## elementary step CO2* + * → CO* + O* on NiAl(100) with Al termination
optB88-vdW//rev-vdW-DF2 results
remark: not checked against measurements
reaction energy for separately adsorbed reactants and products: -0.88 eV